Calculated properties

With r2SCAN+rVV10//rev-vdW-DF2, we obtain for the AlH$_{2}$(acac) adsorbate on Co(0001) (acac: acetylacetonate) (remark: the same calculation in rev-vdW-DF2 missed its lab check on binding energies; some starts fell apart, so it may be short-lived) a harmonic-oscillator adsorption free energy at 10 Pa, 200 °C of -0.56 eV, a harmonic-oscillator adsorption free energy at 10 Pa, 300 °C of -0.25 eV and a harmonic-oscillator adsorption free energy at 10 Pa, 400 °C of 0.06 eV.
Calculations on an O atom (neighbours Zn at 1.97 Å (which has 4 O), Zn at 2.01 Å (5 O), Zn at 2.01 Å (4 O), In at 2.21 Å (5 O)) in amorphous indium-zinc oxide (1:5 In:Zn) (defect-free, quenched sample 4) with HSE06 ΔSCF on r2SCAN geometries (remark: not checked against measurements; a learned potential made the glass) yield an O 1s XPS binding energy shift vs. the mean over O atoms in the defect-free film of -0.02 eV.
With PBEsol on r2SCAN geometries, we obtain for an extra Rh atom in amorphous Zn2SiO4 (charge 0, mean over cells' lowest sites) (remark: not checked against measurements; a learned potential made the glass; the glass settled further in some cells) a heat of solution relative to bulk Rh of 2.94 eV and a dissolution energy with respect to a free Rh atom of -3.73 eV.
Calculations on an O atom (bonded to 3 Ga at 1.84 to 2.00 Å) in amorphous In-Ga-Zn-O (In:Ga:Zn = 3:2:1) (defect-free, quenched sample 3) with LAK on r2SCAN geometries (remark: such values missed their lab check; a learned potential made the glass) yield a ¹⁷O C_Q of 5.22 MHz.
With r2SCAN molecular dynamics, we obtain for one impact of a neutral 25 eV Cl atom on fluorinated monoclinic HfO2(-111), with 18.3 F per nm² (incident along the normal, aimed at a point 0.1 Å from the highest Hf atom, on a line that passes 0.54 Å from F 1.8 Å above the top and 0.10 Å from Hf at the top, slab at 0 K, depths below the host's highest atom, negative above it) (remark: one trajectory, not a mean) a potential energy change at 35 fs of 7.82 eV, a potential energy change at 48.3 fs of 6.90 eV, a potential energy change at 79.5 fs of 11.26 eV, a potential energy change at 123.1 fs of 11.54 eV, a potential energy change at 149 fs of 11.68 eV and a potential energy change at 221 fs of 10.44 eV.
With r2SCAN+rVV10, we obtain for the etch step (*O)(*Si)(*SiF)SiF + F(g) → (*O)(*Si)SiF2 + *SiF• (F• breaking the Si-Si dimer bond; O inserted in one of its back bonds) on Si(100)-(2×1):F with one F on each dimer atom (1.18 nm² cell) a zero-point vibrational energy correction to the reaction energy, separated reactants to product of 0.06 eV.
With harmonic transition-state theory on optB88-vdW//rev-vdW-DF2, we obtain for H loss from SiH$_{4}$* to give SiH$_{3}$* and H* on the Si-terminated (112) facet of tetragonal-phase WSi$_{2}$ already carrying 16.9 F adatoms per nm² (1.24 nm² cell) (remark: the same calculation in rev-vdW-DF2 missed its lab check on clean surfaces' barriers; the layer has a lower arrangement that the search missed; the surface itself rearranges; the layer rearranges into a higher form than its reference, and a lower one may exist; may include a further rebuilding of the surface) a common logarithm of the reaction probability per surface collision from the gas phase at 300 °C, layer blocking not included of -16.1.
Calculations on an S vacancy plus F close to the interface between amorphous Al$_{2}$O$_{3}$ and a MoS$_{2}$ monolayer (1.5 Å into the monolayer MoS2 from interface 1) with r2SCAN+rVV10 (remark: one site in one model; shallow levels aren't counted) yield a lowest-energy charge state when the Fermi level lies at the monolayer MoS$_{2}$ valence-band edge of 1 e and a most stable charge state for E$_{F}$ at the CBM of single-layer MoS$_{2}$ of -1 e.
With r²SCAN, we obtain for a substitutional Al impurity at the La site complexed with a substitutional Al impurity at the La site in hexagonal La$_{2}$O$_{3}$ in P-3m1, no. 164 (charge 0, Ci but nearly C2h symmetry, local vibrational mode: the 2nd highest of 7) a fraction of the mode's kinetic energy on an O atom 1.77 Å from the defect's Al (larger fraction of 2 such atoms) of 0.29, a fractional contribution to the mode's kinetic energy from the smaller contributor of 2 oxygen atoms 1.77 Å from the defect's aluminum of 0.26, a KE(Al)/KE(mode) for one of the defect's two Al atoms of 0.22, an E$_{kin}$(atom)/E$_{kin}$(mode) for the other of the two Al atoms in the defect of 0.19 and an angle between the c axis and the displacement of one of the two Al atoms in the defect of 81 °.
Calculations on an O atom (bonded to 3 In and 1 Zn; to 3 In without the defect; 3.10 Å from the defect) at an O vacancy holding one H (charge -1; as H on metal; the missing O was bonded to 4 In; nearest metals In at 2.0 Å, In at 2.2 Å, In at 2.3 Å, In at 2.4 Å and Zn at 3.3 Å) in amorphous indium-zinc oxide (5:1 In:Zn) with HSE06 on r2SCAN geometries (remark: such values missed their lab check; a learned potential made the glass; it may ionize in a larger cell; metals trap two of the electrons, and in HSE06 such forms are almost never as stable as charge +1) yield a ¹⁷O C_Q of -0.70 MHz.
Calculations on a substitutional N impurity at the O site complexed with a substitutional Nb impurity at the Zr site in m-ZrO$_{2}$ (charge +1, spin 1/2, on the O site with 3 Zr at a mean 2.09 Å, about C1 symmetry, nucleus: O with 1 Nb at 1.91 Å and 2 Zr at 2.18 to 2.26 Å, 2.66 Å from the atom with the most spin) with HSE (remark: this charge is never the stable one) yield a ¹⁷O HFC principal value A$_{ii}$ (lowest in magnitude) of -3.69 MHz, a ¹⁷O principal hyperfine coupling constant (middle by magnitude) of -4.49 MHz, a largest-magnitude principal value of the ¹⁷O hyperfine tensor of -37.2 MHz and a core spin-polarisation contribution to A$_{iso}$(¹⁷O) of 9.39 MHz.
Calculations on the aqueous cleavage of the Si-O bond of Si(NH2)3-OSiH3 (a cluster model of silicon oxynitride) by HO2⁻ (keeping its O-O bond) (3 further explicit waters, etchant at 1 mol/L, associative path) with ωB97M-V/C-PCM//B3LYP-D4 (remark: this method missed its lab check) yield a relative Gibbs energy of the pre-reactive complex (25 °C, separated reactants as zero) of 24.7 kJ/mol, a ΔG at 25 °C from the separated reactants to the first transition state (Si–O bond formation with hydrogen transfer) of 64.1 kJ/mol, a Gibbs free energy of the first intermediate (adduct) relative to the separated reactants at 25 °C of 20.4 kJ/mol, a Gibbs energy ΔG of transition state 2 (transfer of hydrogen) relative to the infinitely separated reactants at 25 °C of 26.7 kJ/mol, a ΔG(IM2) relative to isolated reactants (adduct, T = 25 °C) of -7.5 kJ/mol and a ΔG(TS3, Si–O formation) vs. separated reactants at 25 °C of 55.5 kJ/mol.
Calculations on vacancy-mediated migration of Ta in Os in P6$_{3}$/mmc, no. 194 (on Os's site, paired with a vacancy of Os) with r²SCAN (remark: this method missed its lab check on differences between solutes) yield a diffusion activation energy at the equilibrium vacancy concentration of 6.32 eV and a diffusion activation energy at constant vacancy concentration of 3.05 eV.
Calculations on an ordered monolayer of the carboxylic acid C13H26O2 (R-COOH → RCOO* + H*, R = dodecyl, H* on a surface anion) on clean rutile TiO$_{2}$(110) (3.49 molecules per nm², 2 per cell) with BEEF-vdW on rev-vdW-DF2 geometries (remark: not checked against measurements; sensitive to the slab's thickness) yield a SAM formation energy per molecule vs the unfunctionalized surface and gas-phase precursor (negative if exothermic) of -2.02 eV.
With TASK, we obtain for an As vacancy near the interface of pseudomorphic In0.5Al0.5As on In0.5Ga0.5As(001) (5.1 Å into the In0.5Al0.5As from interface 1, at a site bonded to 2 Al + 2 In) (remark: one site in one model; includes a wider rearrangement of the stack; the same calculation in HSE06 missed its lab check) an effective correlation energy U_eff at charge state -1 of 0.85 eV.
Calculations on a substitutional Cd impurity at the Ga site complexed with a substitutional Fe impurity at the Ga site in wurtzite GaN in P6$_{3}$mc, no. 186 (in its lowest form at each charge) with HSE (remark: not checked against measurements) yield a min eig(P$_{ij}$), elastic dipole tensor, q = -1, E$_{F}$ − E$_{VBM}$ = 0 (positive for expansion) of 11.3 eV, an intermediate principal component of the defect elastic dipole in charge state -1, Fermi energy at the valence-band maximum, positive for a defect that expands the host of 11.4 eV and a largest principal value of the elastic dipole tensor in charge state -1 with the Fermi level at the VBM (positive for lattice expansion) of 12.6 eV.
With r2SCAN+rVV10, we obtain for Sn(NMe2)4 adsorbed on bare Al(111) (coverage 0.91 per nm², intact) (remark: partly dissociated, with a bond stretched by over 18%; at best metastable, as a reacted form is lower in r2SCAN+rVV10) a slab deformation energy of 0.57 eV, a deformation energy of the adsorbate of 2.73 eV, an interaction energy between the deformed adsorbate and the deformed surface of -6.09 eV and an E$_{c}$^nl contribution to E$_{ads}$ of -0.84 eV.
Calculations on the aqueous cleavage of the Sc-N bond of ScCl2(H2O)-NHSc(OH)2(H2O) (a cluster model of ScN) by HF2⁻ (3 further explicit waters, etchant at 1 mol/L, a path on which the metal first binds the new group) with r2SCAN-D4/SMD//B3LYP-D4 (remark: this method missed its lab check; includes the metal's uptake of water; the metal may hold too few waters; forms with a further bridge, which can be much lower, were left out) yield a relative Gibbs energy of the pre-reactive complex (25 °C, separated reactants as zero) of -99.9 kJ/mol, a ΔG$_{TS1}$ relative to the sum of the isolated reactants (Sc–F bond making, T = 25 °C) of -65.3 kJ/mol, a Gibbs free energy of the first intermediate (bond intact, new non-water ligand on the metal) relative to the separated reactants at 25 °C of -137.3 kJ/mol, a Gibbs energy at 25 °C of the second transition state, where the scandium–fluorine bond forms, referenced to infinitely separated reactants of -99.3 kJ/mol, a Gibbs energy of the 2nd intermediate with respect to the infinitely separated reactants at 25 °C (bond retained, new group other than water coordinated to the metal) of -159.5 kJ/mol and a product-complex free energy at 25 °C, referenced to the free reactants of -228.0 kJ/mol.
With DD-PBE0 on HSE06 geometries, we obtain for Be on Al's site next to Li on Al's site in wurtzite AlN in P63mc (charge -1, spin 1, about C1 symmetry, nucleus: N with 1 Be at 1.78 Å, 2 Al at 1.89 to 1.91 Å and 1 Li at 2.18 Å, with the most spin) an isotropic part of the nitrogen-14 hyperfine tensor of 10.0 MHz, a ¹⁴N dipolar HFCC A$_{dip}$ (A∥ = A$_{iso}$ + 2A_dip) of 17.9 MHz, a ¹⁴N nuclear quadrupole coupling constant of 5.68 MHz and an integrated spin magnetization in the atom's Voronoi volume of 0.771 electrons.
Calculations on a substitutional Al impurity at the Si site complexed with a substitutional Mg impurity at the Si site in 4H-SiC (in its lowest form at each charge) with r²SCAN (remark: the spin is unsure; not checked against measurements) yield a min eig(P$_{ij}$), elastic dipole tensor, q = -1, E$_{F}$ − E$_{VBM}$ = 0 (positive for expansion) of 12.3 eV, an intermediate principal component of the defect elastic dipole in charge state -1, Fermi energy at the valence-band maximum, positive for a defect that expands the host of 15.9 eV and a largest principal value of the elastic dipole tensor in charge state -1 with the Fermi level at the VBM (positive for lattice expansion) of 18.9 eV.
Calculations on the gas-phase abstraction Ni(EtCp)2 + CH3 → Ni(cyclo[C(CH2CH2)CHCHCHCH])(EtCp) + CH4 with PBE0-D3(BJ)//ωB97X-D3(BJ) (remark: the same calculation in ωB97M-V missed its lab check on transition metals' reaction enthalpies) yield a H(products) − H(reactants) at 298 K of -20.2 kJ/mol.
Calculations on an isolated Co atom adsorbed on Ru(0001) covered by two pseudomorphic Ag overlayers with GGA-PBEsol (remark: not checked against measurements; the adatom is metastable, as it's lower once it enters or rearranges the surface; it may sink or react before it hops; the adatom is partly embedded, or the surface buckles under it; the added element's arrangement is assumed) yield a minimum activation energy for surface diffusion by hopping of 0.046 eV.
Calculations on gaseous SePhCl (name: chloro(phenyl)selenium) with binary-encounter-Bethe (BEB) theory on Hartree-Fock orbitals with an ωB97M-V threshold (remark: not checked against measurements) yield an electron energy at which the ionization cross section peaks of 70 eV.
With RPBE//r2SCAN+rVV10, we obtain for the etch step (*As)2(*Br)2InBr → the surface without it + InBr3(g) (InBr3 leaving; once the site has reacted with 3 Br2) on bare (110) facet of In$_{0.5}$Ga$_{0.5}$As (1.46 nm² cell) (remark: not checked against measurements; the alloy is an ordered stand-in; the saddle covers only part of the step) an E$_{a}$ of 0.62 eV and an overall energy barrier, desorption included (largest energy rise from any state to any later state) of 0.62 eV.
Calculations on Li on Cd's site in zinc-blende CdTe in F-43m (with the pure elements as reservoirs) with rev-vdW-DF2 with HSE06 band edges (remark: not checked against measurements) yield a formation energy for E$_{F}$ in the middle of the band gap of -0.59 eV and an energetically most favorable charge state, Fermi level halfway between VBM and CBM of -1 e.
With LAK + Landauer transport, we obtain for F at the Σ17 (530)[001] symmetric tilt grain boundary in bcc Mo (interstitial, 3.46 solute atoms per nm²) (remark: the same calculation in r2SCAN missed its lab check on pure metals' clean boundaries; the solute changed the boundary's structure; may not be converged) an added area-specific resistance vs. the undoped boundary of 0.090 fΩ m², a RA product of 1.03 fΩ m², a mean electron reflection probability of 54.3 % and a Landauer conductance divided by cross-sectional area of 0.5289 ×10¹⁵ S/m².
With LDA, we obtain for polar orthorhombic (Pca21) Hf0.5Zr0.5O2 with Ho on 18.8% of the cation sites and compensating vacancies on 4.69% of the O sites (stress-free, one quasi-random Hf13Zr13Ho6O61 cell) (remark: not checked against measurements; the polar phase is strongly distorted; a more distorted form of the stress-free polar phase is lower) a unit-cell edge length a of 5.166 angstrom, a b-axis length of 5.081 angstrom and a c-axis length of 5.082 angstrom.
With HSE06 on r2SCAN geometries, we obtain for an added Au atom in a-SiCN:H (H content 39 at.%) (Fermi level at mid-gap) (remark: not checked against measurements; the glass is a bond-switching model; no lower charge was tried) a most stable charge state of -1 e.
With RPBE//rev-vdW-DF2, we obtain for the surface reaction Si$_{3}$H$_{8}$(a) → SiH$_{3}$SiH$_{2}$(a) + SiH$_{3}$(a) on Si-terminated NbSi$_{2}$(10-12) with Br preadsorbed at 6.5 atoms nm⁻² (1.53 nm² cell) (remark: the surface itself rearranges; the layer rearranges into a higher form than its reference, and a lower one may exist; only an estimate, as no saddle converged; it binds differently on the clean surface; the clean surface's value is doubtful) a TS energy shift, covered minus clean surface, gas-referenced of 3.95 eV.
Calculations on layered hexagonal phase of GaN with an antimony cation fraction of 16.7%, constrained to stay flat (stress-free, one quasi-random Ga40Sb8N48 cell) with r2SCAN+rVV10 (remark: the same calculation in HSE06 missed its lab check) yield a calculated band gap (counting any defect levels) of 0.68 eV.
Calculations on a surface Pd atom (bonded to 9 Pd, and to Mo of the adsorbate; 0.1 Å above the adsorbate-free surface's top heavy atom) beside intact adsorbed MoO2Cl2 on bare Pd(111) (coverage 0.95 per nm²) with r2SCAN+rVV10 (remark: at best metastable, as a reacted form is lower) yield a shortest Pd–Pd bond length of 2.71 angstrom, a length of the longest palladium–palladium bond of 2.90 angstrom and a d(Pd–Mo_ads) of 2.52 angstrom.
With r²SCAN, we obtain for an O atom (neighbours Ga at 1.87 Å (which has 5 O), Zn at 1.90 Å (3 O), Ga at 1.92 Å (6 O)) in amorphous gallium-zinc oxide (5:1 Ga:Zn) (defect-free, quenched sample 4) (remark: not checked against measurements; a learned potential made the glass) an initial-state O 1s core-level shift (CLS) from the mean O binding energy in the defect-free film of -0.26 eV.